{"formula": "ZnBeSTe", "sg": "Cm, #8", "case": "biaxially strained by +1.6% in the (001) plane, cell otherwise fixed", "xc": "DFT (r2SCAN)", "remark": "doubtful", "electron effective mass [electron masses]": 0.43}
{"formula": "GeSi4C5", "sg": "R3m", "case": "+3% biaxial strain in the (0001) plane", "xc": "GFN1-xTB (tight binding)", "electron effective mass [electron masses]": 0.50}
{"formula": "wolframite-type ScNbO4", "sg": "P2/c", "case": "-1% biaxial strain in the (001) plane", "xc": "DFT (r2SCAN)", "electron effective mass [electron masses]": 1.77}
{"formula": "Zr2SrBaO6", "sg": "Cmcm, #63", "xc": "DFT-PBE", "electron effective mass [electron masses]": 0.60}
{"formula": "β-trimagnesium diarsenide", "sg": "P-3m1, #164", "case": "-1% biaxial strain parallel to (10-10)", "xc": "DFT-PBEsol", "remark": "doubtful: the k-points may have missed a band edge, or a crossing of bands", "electron effective mass [electron masses]": 0.31}
{"formula": "ordered Sn0.5Si0.5O2", "sg": "P2_1, #4", "case": "-1% biaxial strain parallel to (010)", "xc": "DFT-PBEsol", "electron effective mass [electron masses]": 0.52}
{"formula": "MgHgS2", "sg": "R3m", "xc": "DFT-PBE", "electron effective mass [electron masses]": 0.11}
{"formula": "SnMg4GeSi2N8", "sg": "P1, #1", "xc": "DFT (r2SCAN)", "electron effective mass [electron masses]": 0.31}
{"formula": "Ti2ZrHfO8", "sg": "C222, #21", "xc": "DFT (r2SCAN)", "remark": "doubtful", "electron effective mass [electron masses]": 0.83}
{"formula": "YScGa4N6", "sg": "Cm", "case": "-0.8% biaxial strain in the (100) plane", "xc": "DFT-PBEsol", "electron effective mass [electron masses]": 0.53}
{"formula": "Zr2CaBaO6", "sg": "Imm2, #44", "case": "lattice parameters set to BaCaTi2O6 values", "xc": "DFT-PBEsol", "electron effective mass [electron masses]": 0.86}
{"formula": "Al3B5N8", "sg": "Imm2, #44", "case": "at a pressure of 3 GPa", "xc": "PBE+D3(BJ)", "electron effective mass [electron masses]": 0.83}